DFT results

amorphous Al2O3 with 7.2 OH groups/nm², O atom (in a molecule with no bond to the surface; bonded to H and O; accepting an H bond from O, donating an H bond to O; one of 2 alike) of intact adsorbed H2O2, θ = 0.90 nm⁻² by r²SCAN on r²SCAN+rVV10 geometries (remark: one small patch, and a learned potential made the glass; the surface is metastable, as it has a lower form; less sure, as electrons probably drifted into a level that the hole pulls down) → Bader charge of O with the core hole (hole charge included) -0.40 e, extra electrons in the adsorbate's Bader volumes with the core hole relative to the ground state (overestimate of charge transfer) 0.25
gaseous Ir(hfac), name: (hexafluoroacetylacetonato)iridium by ωB97M-V without VV10//ωB97X-D3(BJ) (remark: not checked against measurements) → isotropic static electronic polarizability 17.3 Å^3
the gas-phase ligand exchange In(CH3)3 + AlCl3 → In(CH3)2Cl + Al(CH3)Cl2 by ωB97M-V//ωB97X-D3(BJ) (remark: not checked against measurements) → enthalpy of reaction at 298 K -25.5 kJ/mol, Gibbs free energy of the products relative to the reactants at 100 °C and 1 bar -28.2 kJ/mol, Gibbs free energy of the products relative to the reactants at 200 °C and 1 bar -28.9 kJ/mol, Gibbs free energy of the products relative to the reactants at 300 °C and 1 bar -29.5 kJ/mol, Gibbs free energy of the products relative to the reactants at 400 °C and 1 bar -30.2 kJ/mol
amorphous SiO2 with 4.1 OH per nm², reaction C2H5O* + H* → EtOH at a full inhibitor layer of ethanol (bound by EtOH + OH* → C2H5O* + H2O; 3.4 per nm²), 1.45 nm² cell by r²SCAN+rVV10 (remark: one patch of a glass that a learned potential made; the slab has a lower form) → final-state (FS) bond length of the new O–Si bond 1.66 Å
CH2CHCO* → CHCHCO* + H* on Rh(111) by harmonic transition-state theory on rev-vdW-DF2 (remark: this method missed its lab check on barriers) → log10 of the rate constant of the forward reaction in s⁻¹ at 200 °C 8.7, log10 of the rate constant of the forward reaction in s⁻¹ at 300 °C 9.5, log10 of the rate constant of the forward reaction in s⁻¹ at 400 °C 10.0, log10 of the backward rate constant in site⁻¹ s⁻¹ at 300 °C and unit coverages 8.1
bare Cu2O(111), ordered monolayer of the carboxylic acid C7H6O2 (R-COOH → RCOO* + H*, R = phenyl, H* on a surface anion), 3.23 molecules per nm², 1 per cell by rev-vdW-DF2 (remark: this kind of calculation missed its lab check; such changes were mostly too negative; a non-stoichiometric surface may be more stable; protons moved, so the layer isn't quite the equation's product; includes a rearrangement of the surface) → work function change upon coating (vacuum level shift, no band bending) -1.81 eV
an isolated pair of neutral Ti atoms, lowest electronic state found, spin-unrestricted by scalar-relativistic LDA (remark: unlike r2SCAN's) → net unpaired electron count at an internuclear distance of 1 Å 2, net unpaired electron count at an internuclear distance of 1.1 Å 2, net unpaired electron count at an internuclear distance of 1.2 Å 2, net unpaired electron count at an internuclear distance of 1.3 Å 2, net unpaired electron count at an internuclear distance of 1.4 Å 2, net unpaired electron count at an internuclear distance of 1.5 Å 2
hydroxylated m-HfO2(-111) with 2.3 terminal and 2.3 bridging OH groups per nm², band of the antisymmetric deformation of CH3 bonded to C (2 modes per cell) at the reacting site after the step OH* + EtSH → SEt* + H2O, computational cell 1.3 nm² in area by r²SCAN+rVV10 (remark: such values missed their lab check in r2SCAN+rVV10; the product may have lower forms) → intensity-weighted mean harmonic frequency 1473 1/cm, harmonic vibrational frequency upon H-to-D isotopic substitution 1065 1/cm
La–Gd co-doped polar o-phase HfO2 (Pca2_1) with La on 6.25% and Gd on 6.25% of cation sites, compensated by vacancies on 3.12% of O sites, σ = 0, Hf28La2Gd2O62 SQS (one configuration), homogeneous P reversal through Pbcm, O anions traversing the metal planes by HSE06 on r²SCAN+rVV10 geometries (remark: 4f levels left out) → theoretical band gap (at the transition state) 5.08 eV
bare Cu(100) substrate, ordered monolayer of the thiol C4H10S (R-SH → RS* + ½ H2, R = butyl), molecules packed at 4.51 per nm², 2 to a cell by optB88-vdW on rev-vdW-DF2 geometries (remark: this kind of calculation missed its lab check; without the metal adatoms that real thiolates bind; such changes were mostly too negative; noisy by about 0.05 eV) → work function change upon coating -1.34 eV
amorphous indium gallium zinc oxide with an atomic ratio of In:Ga:Zn = 4:2:3, O atom (bonded to 4 In; 2.67 Å from the defect) at an O vacancy holding one H (charge -1; as H on metal; the missing O was bonded to 2 In and 2 Zn; nearest metals Zn at 1.8 Å, Zn at 1.9 Å, In at 2.1 Å, In at 2.5 Å and Zn at 3.6 Å) by LAK on r²SCAN geometries (remark: such values missed their lab check; a learned potential made the glass; it may ionize in a larger cell; metals trap two of the electrons, and in HSE06 such forms are almost never as stable as charge +1) → oxygen-17 quadrupolar coupling C_Q 1.57 MHz
SF6 adsorbed on bare anatase TiO2(101), coverage 0.86 per nm², intact by r²SCAN+rVV10 → shortest interfacial F-Ti bond, adsorbate F to substrate Ti 2.52 Å, largest change in d(S–F) from the free to the adsorbed molecule 0.037 Å
amorphous Si36O75H6 cell representing SiO2 with one OH per six silicon atoms, reaction Si-OH + HF → Si-F + H2O of one molecule with one Si-OH bond, minimum from a search over such bonds by r²SCAN on r²SCAN+rVV10 geometries (remark: barely checked against measurements; the glass is a bond-switching model; probably about 0.2 eV too low, to judge by coupled cluster on molecules) → energy of the transition state with respect to the separated reactants (free molecule and glass) 0.44 eV
reaction TiBr4(g) + 10/3 SiH3CH3(g) → TiSi2(s) + 4/3 SiBr3CH3(g) + 4 H2(g) + 2 CH4(g) by ωB97M(2) with measured sublimation enthalpies and rev-vdW-DF2's formation energy of the solid (remark: the same calculation in ωB97M-V missed its lab check) → 298 K reaction enthalpy -1.41 eV
N on O's site with added H near the interface of amorphous HfO2 on amorphous InGaZn4O7, 0.5 Å into the amorphous InGaZn4O7 from interface 1 by r2SCAN (remark: one site in one model; shallow levels aren't counted; the passivant doesn't stay bonded at the defect; a nearby site is lower; a lower state of another sort isn't counted; includes a wider rearrangement of the stack; its depth differs with its charge) → stable charge state at the VBM of amorphous InGaZn4O7 4 e, thermodynamically stable charge state for EF at the a-InGaZn4O7 CBM 0.00 e
amorphous indium gallium zinc oxide with an atomic ratio of In:Ga:Zn = 1:3:2, Ga atom (neighbours O at 1.83, 1.83, 1.85 and 1.90 Å; nearest metal Ga at 2.98 Å; 3.55 Å from the defect) at interstitial H (charge 0; as H on metal; nearest metals Zn at 1.7 Å, Zn at 1.9 Å, Zn at 2.7 Å, In at 2.8 Å and Zn at 2.8 Å) by LAK on r²SCAN geometries (remark: a learned potential made the glass; the isotropic part lacks core polarization; this form is never the stable one in HSE06) → isotropic hyperfine parameter for ⁶⁹Ga -21.1 MHz, principal ⁶⁹Ga hyperfine coupling constant of smallest magnitude -19.3 MHz, intermediate-magnitude principal value of the ⁶⁹Ga hyperfine tensor -21.5 MHz, largest-magnitude principal value of the ⁶⁹Ga hyperfine tensor -22.4 MHz
gas-phase protolysis RuCp2 + CH3OH → Ru(CH3O)Cp + CpH by ωB97X-D3(BJ) → r(Ru–O) for the bond formed in the first product 1.85 Å, MBO(Ru–O) for the new bond in the first product 0.80, Hirshfeld partial charge on the Ru atom of the first product 0.34 e, new H–C bond length in the second product 1.11 Å, Mayer bond order of the new H-C bond in the second product 0.92
a-InGaZnO4 (low density, 4.75 g/cc), O atom (neighbours Ga at 1.84 Å (which has 4 O), Zn at 1.89 Å (3 O), In at 2.09 Å (4 O); 2.82 Å from the defect) at an O vacancy (charge +2; the missing O was bonded to 1 In, 1 Ga and 1 Zn; nearest metals In at 2.3 Å, Zn at 2.4 Å, Ga at 2.7 Å, Zn at 2.9 Å and Zn at 3.5 Å), broadening of 1 eV, energy axis shifted so the ZnO peak matches experiment by r²SCAN with a full core hole (remark: not checked against measurements; a learned potential made the glass; includes a lasting rearrangement of the glass) → maximum cross-section σ_max of the 1st of 3 O K-edge absorption peaks 1.26 Mb, O K-edge absorption cross section at the 2nd of 3 peaks 0.76 Mb, peak absorption cross section σ_peak at the oxygen K edge (3rd peak out of 3) 0.68 Mb
perovskite SrTiO3 with 1 Ba for Sr in 4 formula units, (111) film clamped to the lattice of SrRuO3, space group Pm by HSE06 on r²SCAN+rVV10 geometries (remark: not checked against measurements; for one orientation of the dopants) → theoretical band gap 3.49 eV
H-covered Si(001)-2×1 with rebonded SB steps, reaction Si2H6(g) + H* → SiH3* + SiH4(g) (exchange with a surface group; the molecule's Si atom gives one of its own H atoms to the leaving group, and takes the surface's) at a surface Si atom that is rebonded to a step, 4.73 nm² cell by r²SCAN+rVV10 (remark: not checked against measurements) → reactant adsorption energy (negative if bound) -0.37 eV, E_rxn (separated products vs. separated reactants) -0.28 eV, energy of the adsorbed products relative to the separated reactants, before desorption -0.49 eV, product desorption energy 0.21 eV
gas-phase DEA reaction HfCl3Br + e⁻ → HfCl2Br⁻ + Cl by B2GP-PLYP-D3(BJ)//ωB97X-D3(BJ) (remark: not checked against measurements) → thermodynamic threshold energy at 0 K 3.91 eV
oxygen interstitial defect in a-In-Zn-O, In/Zn = 1/5, at a site where it rests at charge 0 as a peroxide ion, with O bonded to In at 2.19 Å, Zn at 2.32 Å, and O bonded to Zn at 1.99 Å, Zn at 2.02 Å, In at 2.34 Å, Fermi level at the conduction band minimum, against ½O2 by DD-PBE0 (remark: a learned potential made the glass; not checked against measurements, and a related check on crystals missed; one site in one model; includes a lasting rearrangement of the glass) → energy required to form the defect in charge state 0 0.81 eV
NiSi (Pnma, #62), suspended (100)-oriented film, 0.51 nm in thickness,, [010] transport at 300 K, 8 atomic layers, two Si-terminated surfaces with an as-cut outer Si–Ni interlayer distance of 0.87 Å by RPBE on rescaled r²SCAN geometries (remark: not checked against measurements) → ballistic conductance per unit width 5.95 G₀/nm, G_ballistic/A 0.887 ×10¹⁵ S/m², ballistic conductance per unit area relative to bulk 1.58, bulk-normalized conductivity (CRTA, same τ as bulk) 1.14
hydroxylated MgO(111), with 13.1 bridging OH per nm², reaction O-H* + InMe3 → O-InMe2* + CH4 (first ligand exchange), simulation box cross-sectional area: 0.91 nm2 by r²SCAN+rVV10 → highest occupied level of the slab relative to the vacuum level after the reaction and removal of any gaseous product -4.95 eV, slab LUMO energy relative to vacuum after the reaction step (any gaseous product removed) -1.70 eV, Δμz per cell (z outward, surface after the step minus surface before, any gaseous product removed) -0.58 e Å